Relaxed structures from a DFT study of BF3 adsorbed on Pt(111)

They can include metastable forms and reference structures, such as a clean host or a free molecule. Learned potentials proposed many of the starting structures, and made any amorphous part.

A slab (BF3Pt76), relaxed in rev-vdW-DF2 with the first 38 atoms held:
80
Lattice="12.1874 0 0 -6.0937 10.5546 0 0 0 22.5" pbc="T T F"
Pt 0 0 6
Pt 4.811 0.555 6
Pt 9.622 1.111 6
Pt 2.245 1.667 6
Pt 7.056 2.222 6
Pt -0.321 2.777 6
Pt 4.49 3.333 6
Pt 9.301 3.889 6
Pt 1.924 4.444 6
Pt 6.735 5 6
Pt -0.641 5.555 6
Pt 4.169 6.111 6
Pt -3.207 6.666 6
Pt 1.604 7.222 6
Pt 6.414 7.777 6
Pt -0.962 8.333 6
Pt 3.849 8.888 6
Pt -3.528 9.444 6
Pt 1.283 9.999 6
Pt 3.207 0.37 8.283
Pt 8.018 0.926 8.283
Pt 0.641 1.481 8.283
Pt 5.452 2.037 8.283
Pt 10.263 2.592 8.283
Pt 2.886 3.148 8.283
Pt 7.697 3.703 8.283
Pt 0.321 4.259 8.283
Pt 5.132 4.814 8.283
Pt -2.245 5.37 8.283
Pt 2.566 5.925 8.283
Pt 7.377 6.481 8.283
Pt 0 7.036 8.283
Pt 4.811 7.592 8.283
Pt -2.566 8.147 8.283
Pt 2.245 8.703 8.283
Pt -5.132 9.258 8.283
Pt -0.321 9.814 8.283
Pt 4.49 10.369 8.283
Pt 1.607 0.183 10.543
Pt 6.418 0.739 10.543
Pt 11.228 1.294 10.543
Pt 3.852 1.85 10.543
Pt 8.663 2.405 10.543
Pt 1.286 2.961 10.543
Pt 6.097 3.516 10.543
Pt -1.28 4.071 10.542
Pt 3.531 4.627 10.543
Pt 8.342 5.182 10.543
Pt 0.966 5.738 10.543
Pt 5.777 6.294 10.543
Pt -1.601 6.849 10.543
Pt 3.211 7.405 10.542
Pt -4.166 7.96 10.543
Pt 0.645 8.516 10.543
Pt 5.456 9.071 10.543
Pt -1.922 9.627 10.542
Pt 2.89 10.182 10.543
Pt 0.009 0.008 12.837
Pt 4.82 0.563 12.837
Pt 9.631 1.12 12.837
Pt 2.254 1.674 12.837
Pt 7.065 2.231 12.837
Pt -0.311 2.786 12.836
Pt 4.499 3.341 12.837
Pt 9.31 3.897 12.837
Pt 1.934 4.451 12.838
Pt 6.744 5.008 12.837
Pt -0.633 5.562 12.834
Pt 4.178 6.119 12.837
Pt -3.2 6.674 12.838
Pt 1.614 7.23 12.835
Pt 6.423 7.785 12.837
Pt -0.954 8.342 12.834
Pt 3.857 8.897 12.837
Pt -3.52 9.451 12.837
Pt 1.292 10.008 12.838
F -0.519 5.729 16.184
B -0.058 6.97 16.166
F 1.247 7.192 16.181
F -0.903 7.99 16.182

A slab (BF3Pt76), relaxed in rev-vdW-DF2 with the first 38 atoms held:
80
Lattice="12.1874 0 0 -6.0937 10.5546 0 0 0 22.5" pbc="T T F"
Pt 0 0 6
Pt 4.811 0.555 6
Pt 9.622 1.111 6
Pt 2.245 1.667 6
Pt 7.056 2.222 6
Pt -0.321 2.777 6
Pt 4.49 3.333 6
Pt 9.301 3.889 6
Pt 1.924 4.444 6
Pt 6.735 5 6
Pt -0.641 5.555 6
Pt 4.169 6.111 6
Pt -3.207 6.666 6
Pt 1.604 7.222 6
Pt 6.414 7.777 6
Pt -0.962 8.333 6
Pt 3.849 8.888 6
Pt -3.528 9.444 6
Pt 1.283 9.999 6
Pt 3.207 0.37 8.283
Pt 8.018 0.926 8.283
Pt 0.641 1.481 8.283
Pt 5.452 2.037 8.283
Pt 10.263 2.592 8.283
Pt 2.886 3.148 8.283
Pt 7.697 3.703 8.283
Pt 0.321 4.259 8.283
Pt 5.132 4.814 8.283
Pt -2.245 5.37 8.283
Pt 2.566 5.925 8.283
Pt 7.377 6.481 8.283
Pt 0 7.036 8.283
Pt 4.811 7.592 8.283
Pt -2.566 8.147 8.283
Pt 2.245 8.703 8.283
Pt -5.132 9.258 8.283
Pt -0.321 9.814 8.283
Pt 4.49 10.369 8.283
Pt 1.607 0.183 10.543
Pt 6.418 0.738 10.543
Pt 11.229 1.294 10.543
Pt 3.852 1.849 10.543
Pt 8.663 2.404 10.542
Pt 1.287 2.961 10.543
Pt 6.097 3.516 10.543
Pt -1.279 4.071 10.543
Pt 3.532 4.627 10.543
Pt 8.342 5.183 10.543
Pt 0.966 5.738 10.542
Pt 5.777 6.294 10.543
Pt -1.6 6.849 10.543
Pt 3.211 7.405 10.543
Pt -4.166 7.961 10.542
Pt 0.645 8.515 10.543
Pt 5.456 9.071 10.543
Pt -1.921 9.627 10.543
Pt 2.89 10.182 10.543
Pt 0.009 0.008 12.837
Pt 4.82 0.564 12.837
Pt 9.631 1.119 12.837
Pt 2.255 1.675 12.837
Pt 7.065 2.23 12.837
Pt -0.311 2.785 12.838
Pt 4.5 3.341 12.837
Pt 9.31 3.895 12.835
Pt 1.934 4.452 12.837
Pt 6.743 5.008 12.838
Pt -0.631 5.563 12.835
Pt 4.178 6.119 12.837
Pt -3.199 6.676 12.834
Pt 1.613 7.23 12.837
Pt 6.424 7.785 12.837
Pt -0.953 8.341 12.838
Pt 3.858 8.896 12.837
Pt -3.518 9.452 12.837
Pt 1.292 10.007 12.837
F 9.401 4.121 16.195
B -2.293 5.349 16.174
F -0.983 5.536 16.187
F -3.11 6.39 16.187

A slab (BF3Pt76), relaxed in rev-vdW-DF2 with the first 38 atoms held:
80
Lattice="12.1874 0 0 -6.0937 10.5546 0 0 0 22.5" pbc="T T F"
Pt 0 0 6
Pt 4.811 0.555 6
Pt 9.622 1.111 6
Pt 2.245 1.667 6
Pt 7.056 2.222 6
Pt -0.321 2.777 6
Pt 4.49 3.333 6
Pt 9.301 3.889 6
Pt 1.924 4.444 6
Pt 6.735 5 6
Pt -0.641 5.555 6
Pt 4.169 6.111 6
Pt -3.207 6.666 6
Pt 1.604 7.222 6
Pt 6.414 7.777 6
Pt -0.962 8.333 6
Pt 3.849 8.888 6
Pt -3.528 9.444 6
Pt 1.283 9.999 6
Pt 3.207 0.37 8.283
Pt 8.018 0.926 8.283
Pt 0.641 1.481 8.283
Pt 5.452 2.037 8.283
Pt 10.263 2.592 8.283
Pt 2.886 3.148 8.283
Pt 7.697 3.703 8.283
Pt 0.321 4.259 8.283
Pt 5.132 4.814 8.283
Pt -2.245 5.37 8.283
Pt 2.566 5.925 8.283
Pt 7.377 6.481 8.283
Pt 0 7.036 8.283
Pt 4.811 7.592 8.283
Pt -2.566 8.147 8.283
Pt 2.245 8.703 8.283
Pt -5.132 9.258 8.283
Pt -0.321 9.814 8.283
Pt 4.49 10.369 8.283
Pt 1.607 0.183 10.543
Pt 6.417 0.739 10.542
Pt 11.229 1.294 10.543
Pt 3.852 1.85 10.543
Pt 8.662 2.405 10.543
Pt 1.286 2.96 10.543
Pt 6.097 3.516 10.543
Pt -1.28 4.071 10.543
Pt 3.531 4.627 10.543
Pt 8.342 5.183 10.543
Pt 0.965 5.738 10.543
Pt 5.776 6.294 10.543
Pt -1.601 6.849 10.543
Pt 3.21 7.404 10.543
Pt -4.166 7.96 10.543
Pt 0.644 8.515 10.543
Pt 5.456 9.071 10.543
Pt -1.921 9.627 10.543
Pt 2.89 10.182 10.543
Pt 0.009 0.008 12.837
Pt 4.819 0.564 12.837
Pt 9.631 1.121 12.835
Pt 2.254 1.675 12.837
Pt 7.064 2.231 12.837
Pt -0.312 2.786 12.837
Pt 4.499 3.341 12.837
Pt 9.309 3.897 12.837
Pt 1.933 4.452 12.837
Pt 6.744 5.008 12.837
Pt -0.633 5.563 12.837
Pt 4.178 6.119 12.837
Pt -3.199 6.674 12.837
Pt 1.612 7.229 12.837
Pt 6.423 7.785 12.837
Pt -0.954 8.341 12.837
Pt 3.858 8.895 12.835
Pt -3.519 9.452 12.837
Pt 1.29 10.007 12.835
F 9.489 0.776 16.181
F 3.606 9.047 16.19
F 1.524 10.007 16.189
B 2.842 10.128 16.171

A slab (BF3Pt76), relaxed in rev-vdW-DF2 with the first 38 atoms held:
80
Lattice="12.1874 0 0 -6.0937 10.5546 0 0 0 22.5" pbc="T T F"
Pt 0 0 6
Pt 4.811 0.555 6
Pt 9.622 1.111 6
Pt 2.245 1.667 6
Pt 7.056 2.222 6
Pt -0.321 2.777 6
Pt 4.49 3.333 6
Pt 9.301 3.889 6
Pt 1.924 4.444 6
Pt 6.735 5 6
Pt -0.641 5.555 6
Pt 4.169 6.111 6
Pt -3.207 6.666 6
Pt 1.604 7.222 6
Pt 6.414 7.777 6
Pt -0.962 8.333 6
Pt 3.849 8.888 6
Pt -3.528 9.444 6
Pt 1.283 9.999 6
Pt 3.207 0.37 8.283
Pt 8.018 0.926 8.283
Pt 0.641 1.481 8.283
Pt 5.452 2.037 8.283
Pt 10.263 2.592 8.283
Pt 2.886 3.148 8.283
Pt 7.697 3.703 8.283
Pt 0.321 4.259 8.283
Pt 5.132 4.814 8.283
Pt -2.245 5.37 8.283
Pt 2.566 5.925 8.283
Pt 7.377 6.481 8.283
Pt 0 7.036 8.283
Pt 4.811 7.592 8.283
Pt -2.566 8.147 8.283
Pt 2.245 8.703 8.283
Pt -5.132 9.258 8.283
Pt -0.321 9.814 8.283
Pt 4.49 10.369 8.283
Pt 1.607 0.183 10.543
Pt 6.417 0.738 10.543
Pt 11.228 1.293 10.543
Pt 3.852 1.849 10.543
Pt 8.662 2.404 10.543
Pt 1.287 2.96 10.542
Pt 6.097 3.516 10.543
Pt -1.28 4.071 10.543
Pt 3.532 4.627 10.543
Pt 8.342 5.183 10.543
Pt 0.966 5.738 10.542
Pt 5.776 6.294 10.543
Pt -1.601 6.849 10.542
Pt 3.211 7.404 10.543
Pt -4.167 7.96 10.543
Pt 0.644 8.515 10.543
Pt 5.455 9.071 10.543
Pt -1.921 9.627 10.543
Pt 2.889 10.182 10.543
Pt 0.008 0.008 12.837
Pt 4.819 0.563 12.837
Pt 9.63 1.118 12.837
Pt 2.254 1.674 12.837
Pt 7.064 2.23 12.837
Pt -0.311 2.784 12.835
Pt 4.498 3.341 12.837
Pt 9.308 3.896 12.835
Pt 1.933 4.452 12.837
Pt 6.743 5.007 12.837
Pt -0.632 5.565 12.834
Pt 4.178 6.119 12.837
Pt -3.199 6.674 12.837
Pt 1.612 7.23 12.837
Pt 6.423 7.785 12.837
Pt -0.954 8.341 12.837
Pt 3.857 8.896 12.837
Pt -3.52 9.451 12.837
Pt 1.291 10.007 12.837
F -0.505 2.995 16.189
F 9.619 3.994 16.192
B -1.248 4.09 16.172
F -0.671 5.281 16.184

A slab (BF3Pt76), relaxed in rev-vdW-DF2 with the first 38 atoms held:
80
Lattice="12.1874 0 0 -6.0937 10.5546 0 0 0 22.5" pbc="T T F"
Pt 0 0 6
Pt 4.811 0.555 6
Pt 9.622 1.111 6
Pt 2.245 1.667 6
Pt 7.056 2.222 6
Pt -0.321 2.777 6
Pt 4.49 3.333 6
Pt 9.301 3.889 6
Pt 1.924 4.444 6
Pt 6.735 5 6
Pt -0.641 5.555 6
Pt 4.169 6.111 6
Pt -3.207 6.666 6
Pt 1.604 7.222 6
Pt 6.414 7.777 6
Pt -0.962 8.333 6
Pt 3.849 8.888 6
Pt -3.528 9.444 6
Pt 1.283 9.999 6
Pt 3.207 0.37 8.283
Pt 8.018 0.926 8.283
Pt 0.641 1.481 8.283
Pt 5.452 2.037 8.283
Pt 10.263 2.592 8.283
Pt 2.886 3.148 8.283
Pt 7.697 3.703 8.283
Pt 0.321 4.259 8.283
Pt 5.132 4.814 8.283
Pt -2.245 5.37 8.283
Pt 2.566 5.925 8.283
Pt 7.377 6.481 8.283
Pt 0 7.036 8.283
Pt 4.811 7.592 8.283
Pt -2.566 8.147 8.283
Pt 2.245 8.703 8.283
Pt -5.132 9.258 8.283
Pt -0.321 9.814 8.283
Pt 4.49 10.369 8.283
Pt 1.607 0.183 10.543
Pt 6.417 0.739 10.543
Pt 11.228 1.294 10.543
Pt 3.852 1.849 10.543
Pt 8.663 2.405 10.543
Pt 1.286 2.96 10.543
Pt 6.097 3.516 10.543
Pt -1.28 4.071 10.543
Pt 3.531 4.626 10.542
Pt 8.342 5.183 10.543
Pt 0.965 5.737 10.543
Pt 5.777 6.294 10.542
Pt -1.6 6.849 10.543
Pt 3.211 7.405 10.543
Pt -4.166 7.96 10.543
Pt 0.644 8.516 10.543
Pt 5.456 9.071 10.543
Pt -1.921 9.627 10.543
Pt 2.889 10.182 10.543
Pt 0.009 0.008 12.837
Pt 4.819 0.564 12.837
Pt 9.63 1.119 12.837
Pt 2.254 1.675 12.837
Pt 7.065 2.23 12.837
Pt -0.312 2.786 12.837
Pt 4.499 3.341 12.837
Pt 9.31 3.897 12.837
Pt 1.933 4.452 12.837
Pt 6.744 5.008 12.837
Pt -0.633 5.563 12.837
Pt 4.179 6.117 12.834
Pt -3.198 6.674 12.837
Pt 1.611 7.23 12.835
Pt 6.424 7.785 12.837
Pt -0.953 8.341 12.837
Pt 3.858 8.898 12.835
Pt -3.519 9.452 12.837
Pt 1.291 10.008 12.837
F 4.064 6.257 16.193
F 1.948 7.141 16.188
B 3.261 7.309 16.172
F 3.771 8.531 16.182
